Simulation summary

| Formula | Symmetry | System | Theory | Remark | Result |
|---|---|---|---|---|---|
| HfO₂(001) (monoclinic), hydroxylated, 7.6 bridging OH·nm⁻² | - | ordered monolayer of the silanetriol C12H28O3Si (O-H* + R-Si(OH)3 → O-Si(OH)2R* + H2O, R = dodecyl), 3.79 molecules per nm², 1 per cell | optB88-vdW on rev-vdW-DF2 geometries | this kind of calculation missed its lab check; such changes were mostly too negative; the silanes aren't cross-linked | change in work function on coating (the step in the vacuum level, with no band bending) -0.53 eV |
| gold (Au) | Fm3̄m, No. 225 | vacancy-trapped chlorine, vacancies in equilibrium, under 1 bar each of HCl and H2, if no compound forms | PBEsol on rescaled r2SCAN geometries | not checked against measurements | log10 of the solubility in Cl atoms per host atom (100 °C) -32.3; log10 of the solubility in Cl atoms per host atom (400 °C) -19.8; log10 of the solubility in Cl atoms per host atom (800 °C) -13.9 |
| sapphire (aluminium oxide) | - | Oᵢ-Ga_Al pair, charge +1, spin 1/2, about C1 symmetry, nucleus: O with 3 Al at 1.87 to 2.01 Å and 1 Ga at 2.06 Å, 3.39 Å from the atom with the most spin | r2SCAN on HSE06 geometries | in a test radical the isotropic part was over 25% off the all-electron value | isotropic ¹⁷O hyperfine coupling a -11.9 MHz; axial ¹⁷O hyperfine coupling b (A∥ = a + 2b) -6.51 MHz |
| interstitial Rh in amorphous Si₂N₂O | - | mean over cells' lowest sites | PBEsol on r2SCAN geometries | not checked against measurements; a learned potential made the glass; the guest binds to a flaw of the glass in some cells; this method may prefer other sites; inside a band | transition level above valence band (+2/+1) -0.15 eV |
| ordered Hf₀.₅Zr₀.₅O₂ | Pc, No. 7 | F_O-F_O pair, polar orthorhombic phase, Hf and Zr in alternate (001) planes, charge +1, spin 1/2, on the O site with 1 Hf and 2 Zr at a mean 2.11 Å and the O site with 2 Hf and 1 Zr at a mean 2.11 Å, about C1 symmetry, nucleus: Zr with 5 O at 2.13 to 2.22 Å and 2 F at 2.18 to 2.33 Å, with the most spin | HSE06 | this charge is never the stable one | net spin on the atom (in its Voronoi cell) 0.535 electrons; net s spin on the atom (in its PAW sphere) 0.045 electrons; net p spin on the atom (in its PAW sphere) 0.001 electrons; net d spin on the atom (in its PAW sphere) 0.404 electrons; net f spin on the atom (in its PAW sphere) 0.001 electrons |
| extra H atom at an interstitial site in an amorphous Ta₂O₅ stack between TiN(001) electrodes, O-enriched by 5.2 per nm² | - | 3.3 Å inside the electrode from interface 1, 8.6×10¹³ per cm² | HSE06 | one site in one model | Bader charge of the H atom -0.39 e |
| amorphous phase of InGaZnO₄ (270 K/ps quench) | - | O atom (bonded to 1 In, 2 Ga and 1 Zn; to 1 In and 2 Ga without the defect; 3.91 Å from the defect) at an O vacancy with one H 3.5 Å away (charge -1; as H on metal; the missing O was bonded to 1 In and 3 Zn; the metals nearest to the vacant site are In at 1.6 Å, In at 1.8 Å, Zn at 2.0 Å, Zn at 3.6 Å and In at 3.9 Å) | r2SCAN | such values missed their lab check; a learned potential made the glass; metals trap two of the electrons, and in HSE06 such forms are almost never as stable as charge +1; includes a lasting rearrangement of the glass | quadrupole coupling C_Q of ¹⁷O 3.24 MHz; field-gradient asymmetry η 0.56 |
| gaseous In(NH2)2 | - | name: diamidoindium | binary-encounter-Bethe (BEB) theory on G0W0 levels//ωB97X-D3(BJ) | not checked against measurements | total electron-impact ionization cross section at 50 eV 10.0 Å²; total electron-impact ionization cross section at 70 eV 10.6 Å²; total electron-impact ionization cross section at 100 eV 10.4 Å²; total electron-impact ionization cross section at 200 eV 8.50 Å²; total electron-impact ionization cross section at 500 eV 5.18 Å²; total electron-impact ionization cross section at 1000 eV 3.20 Å² |
| substitutional Zn on an Hf site near the amorphous HfO₂/amorphous InGa₃Zn₂O₈ interface | - | 0.9 Å into the amorphous HfO2 from interface 2, at a site bonded to 6 O | r2SCAN | one site in one model; involves a charge at which the stack's own anions bond to each other; the same calculation in HSE06 missed its lab check | effective correlation energy U (charge -1) -0.14 eV |
| cubic scandium(III) oxide | Ia3̄, No. 206 | point defect N_O, net spin 1 μB at charge +2 and 0 μB at charge +1 | HSE06 | such values missed their lab check | emission width at 0 K (electron capture at charge +2) 0.66 eV |
| amorphous ternary oxide containing indium and zinc in a mole ratio of 1 to 2 | - | In atom (bonded to 5 O; to 4 O without the defect; 3.92 Å from the defect) at interstitial H (charge -1; as H on metal; nearest metals Zn at 1.6 Å, In at 2.2 Å, Zn at 2.4 Å, In at 3.1 Å and Zn at 3.1 Å) | r2SCAN | not checked against measurements; a learned potential made the glass; usually not the lowest form at this charge; without the cell's charged background, about 0.2 eV higher per unit of positive charge; with the core hole its sign may differ | initial-state In 1s binding-energy shift (relative to its element's mean in the defect-free film) 0.47 eV; initial-state In 1s binding-energy shift (relative to the same atom without the defect) -0.33 eV |
| Si substituting for Co at the B20 CoSi(001)/O-terminated α-quartz SiO₂(0001) coincidence interface | - | one antisite atom per 1.54 nm², matched at 8:7 surface cells, rotated by 0°, SiO2 strained by 2.9% and 1.8% | RPBE | not checked against measurements; an idealized interface, with no sites tried inside the SiO2; the partner has distorted; the host has moments that may be an artifact; the interface was relaxed in a higher electronic state | segregation energy from a substitutional site in bulk CoSi (negative if bound) (most stable site) -3.12 eV |
| gaseous VF5 | - | name: vanadium pentafluoride | binary-encounter-Bethe (BEB) theory on G0W0 levels//ωB97X-D3(BJ) | not checked against measurements | total electron-impact ionization cross section at 20 eV 1.07 Å²; total electron-impact ionization cross section at 30 eV 3.80 Å²; total electron-impact ionization cross section at 50 eV 6.82 Å²; total electron-impact ionization cross section at 70 eV 8.20 Å²; total electron-impact ionization cross section at 100 eV 8.96 Å²; total electron-impact ionization cross section at 200 eV 8.45 Å² |
| monoclinic HfO₂ (P21/c) alloyed with Ca and Nb at 3.12% and 6.25% of the metal sites, respectively | - | stress-free, one quasi-random Hf29Nb2CaO64 cell | HSE06 on r2SCAN+rVV10 geometries | not checked against measurements | calculated band gap (counting any defect levels) 4.57 eV |
| β-Si₃N₄(101̄0) after exchange of 2.3 N/nm² for Br at a Br:N ratio of 3:1, starting from the bare surface | - | 1.32 nm² cell | rev-vdW-DF2//r2SCAN+rVV10 | a rebuilt layer, which a real surface needn't reach | shift of the vacuum level from the unmodified surface (against the potential deep in the slab) -0.10 eV |
| carbon (C) | Fd3̄m, No. 227 | Si_C-N_C pair, charge 0, spin 1/2, about Cs symmetry, nucleus: Si with 1 N at 1.65 Å and 3 C at 1.73 to 1.74 Å, part of the defect, 2.7 Å from the atom with the most spin | DD-PBE0 on HSE06 geometries | the isotropic part lacks core polarization | isotropic ²⁹Si hyperfine coupling a 0.85 MHz; axial ²⁹Si hyperfine coupling b (A∥ = a + 2b) -0.59 MHz |
| initially bare CoSi2(111), ending in a Si-Co-Si trilayer, after adsorbing 0.9 I per nm² | - | 1.10 nm² cell | r2SCAN+rVV10 | from a provisional projection | mean ICOHP of the intact back bonds to Si before the modification (surface Co bonded to 1 I of the added atoms) -2.06 eV; mean ICOHP of the intact back bonds to Si after the modification (surface Co bonded to 1 I of the added atoms) -1.84 eV |
| the aqueous cleavage of the Si-O bond of Si(OH)3-OSi(OSiH3)3 (a cluster model of SiO2) by HF2⁻ | - | 3 further explicit waters, etchant at 1 mol/L, associative path | LC-ωPBE-D3(BJ)/SMD//B3LYP-D4 | this method missed its lab check | Gibbs energy barrier at 25 °C (largest rise from the reactants or any minimum reached first) 59.3 kJ/mol; log10 of the Eyring rate per bond in s⁻¹ (25 °C, 1 mol/L of etchant) 2.4 |
| aqueous-phase scission of the silicon–oxygen bond in Si(OH)₂F-OSiH₃ (a molecular model for SiO₂) by the HF₂⁻ ion | - | 4 further explicit waters, etchant at 1 mol/L, associative path | LC-ωPBE-D3(BJ)/SMD//B3LYP-D4 | this method missed its lab check | Gibbs energy barrier at 25 °C (largest rise from the reactants or any minimum reached first) 37.2 kJ/mol; log10 of the Eyring rate per bond in s⁻¹ (25 °C, 1 mol/L of etchant) 6.3 |
| amorphous In-Ga-Zn oxide (In:Ga:Zn = 1:4:1) | - | O atom (bonded to 2 Ga and 1 Zn; to 2 Ga and 2 Zn without the defect; 2.62 Å from the defect) at an O vacancy holding one H (charge -1; as H on metal; the missing O was bonded to 1 In, 1 Ga and 2 Zn; nearest metals Zn at 1.9 Å, Zn at 2.0 Å, Ga at 2.2 Å, In at 2.2 Å and Ga at 3.4 Å) | r2SCAN | such values missed their lab check; a learned potential made the glass; metals trap two of the electrons, and in HSE06 such forms are almost never as stable as charge +1; includes a lasting rearrangement of the glass | quadrupole coupling C_Q of ¹⁷O 5.03 MHz; field-gradient asymmetry η 0.61 |
| arsenic vacancy (V_As) in the vicinity of the HfO₂/GaAs(110) interface | - | 0.9 Å into the GaAs from interface 1, the upper (110) face of GaAs against HfO2, at a site bonded to 3 Ga + 1 Hf | HSE06 | one site in one model; a metastable level; the defect moves or rebonds away from this site; includes a wider rearrangement of the stack; not converged with the cell's size; this method missed its lab check; includes rebonding | vertical level above valence band of GaAs (charge -2 to -3) 1.23 eV; relaxation energy after the vertical transition (charge -2 to -3) 0.27 eV; vertical level above valence band of GaAs (charge -3 to -2) 0.68 eV; relaxation energy after the vertical transition (charge -3 to -2) 0.28 eV; mass-weighted displacement ΔQ between the charge states (-2/-3) 3.8 amu^½ Å |
| bond-breaking step CH₃CH₂I* → CH₃CHI* + H* on iodine-precovered rhodium (111), 5.0 I nm⁻² | - | 1.01 nm² cell | rev-vdW-DF2 | not checked against measurements | reaction energy (each species adsorbed separately) 0.28 eV |
| 2H-aluminium nitride | - | Sc_Al-Li_Al pair, charge 0, spin 1, about Cs symmetry, nucleus: Al with 4 N at 1.87 to 1.88 Å, 1.88 Å from the atom with the most spin, mean of 2 alike | HSE06 | the isotropic part lacks core polarization | principal ²⁷Al hyperfine value (smallest in size) -12.7 MHz; principal ²⁷Al hyperfine value (middle in size) -14.0 MHz; principal ²⁷Al hyperfine value (largest in size) -14.2 MHz |
| amorphous ternary oxide containing gallium and zinc in a mole ratio of 1 to 2 | - | O atom (bonded to 2 Ga and 1 Zn; 3.31 Å from the defect) at an O vacancy (charge +2; the missing O was bonded to 1 Ga and 2 Zn; nearest metals Zn at 2.0 Å, Ga at 2.0 Å, Zn at 2.2 Å, Ga at 3.2 Å and Zn at 3.2 Å) | HSE06 on r2SCAN geometries | such values missed their lab check; a learned potential made the glass; includes a lasting rearrangement of the glass | quadrupole coupling C_Q of ¹⁷O 5.27 MHz |
| H/Si(100)-(2×1) (1 H per dimer atom, then H → I at 0.8 nm⁻²) | - | recoil ejection of I from the surface, kick along the outward normal to the I atom, which has 1 I-Si bond to the surface and is outermost, 1.18 nm² cell at 0 K | RPBE on r2SCAN geometries | the same calculation in r2SCAN missed its lab check on differences between elements' cohesive energies | frozen-atom removal energy (to take neutral I far away with every atom frozen) 2.79 eV |
| hafnium orthosilicate (HfSiO₄) | I4₁/amd, No. 141 | point defect Nb_Si | HSE06 | a further charge may be stable; the carriers may be the host's own; a charge may not be stable; this method missed its lab check | lowest stable charge -5 e |
| substitutional Zn on an Al site near the amorphous Al₂O₃/amorphous InGaZnO₄ interface | - | 4.9 Å into the amorphous Al2O3 from interface 2, at a site bonded to 5 O | r2SCAN | one site in one model; shallow levels aren't counted | stable charge with the Fermi level at the VBM of amorphous InGaZnO4 0.00 e; stable charge with the Fermi level at the CBM of amorphous InGaZnO4 -1 e |
| α-gallium(III) nitride | - | Hᵢ-Li_Ga pair, charge 0, spin 1/2, about Cs symmetry, nucleus: Ga with 4 N at 1.93 to 1.98 Å and 1 Li at 2.69 Å, 1.98 Å from the atom with the most spin | DD-PBE0 on HSE06 geometries | - | quadrupole coupling eQVzz/h of ⁶⁹Ga 20.1 MHz; net spin on the atom (in its Voronoi cell) -0.003 electrons |
| 4H-carborundum | P6₃mc, No. 186 | Sc_Si-N_C pair, in its lowest form at each charge | DD-r2SCAN | not checked against measurements | lowest principal value of the elastic dipole (positive if it expands the crystal) (charge 0) 3.5 eV; middle principal value of the elastic dipole (positive if it expands the crystal) (charge 0) 9.7 eV; highest principal value of the elastic dipole (positive if it expands the crystal) (charge 0) 15.3 eV |
| nitrided SiO2 on 4H-SiC(11-20) | - | Si atom (bonded to 4 C at 1.88 to 1.91 Å; 4.2 Å from the defect's centre; 5.3 Å into the 4H-SiC from the interface) at interstitial H (charge +1; 1.9 Å into the 4H-SiC from the interface) in a stack | HSE06 ΔSCF | atoms' shifts narrowly missed their lab check; one small model of the interface; the frozen core made Si's shifts 12% too large in test molecules | core-level Si 2p binding-energy shift (relative to the same atom without the defect) 0.40 eV |
| a-SiO₂ terminated by OH at an areal density of 4.1 nm⁻² | - | band of the O-H stretch of hydrogen-bonded OH bonded to Si (the 3rd highest in wavenumber of 3 such; one mode per cell) at the reacting site after the step O-H* + SiMe3(NEt2) → O-SiMe2(NEt2)* + CH4, 1.5 nm² cell | PBEsol | such values missed their lab check in r2SCAN+rVV10; one small patch, and a learned potential made the glass; the product may have lower forms | harmonic wavenumber 2070 cm-1 |
| ZrSiO₄ with an amorphous structure | - | reaction Zr-O + NH3 → Zr-NH2 + H-O of one molecule with one Zr-O bond, at one 1.93 Å bond picked for a low transition state and for a low product, with the attacked Zr bonded to 7 O, and the leaving O to 2 Zr at an angle of 116° to the bond, before the molecule comes | r2SCAN+rVV10 | a learned potential made the glass | Bader charge of the attacked Zr 2.60 e; Bader charge of the leaving O -1.20 e |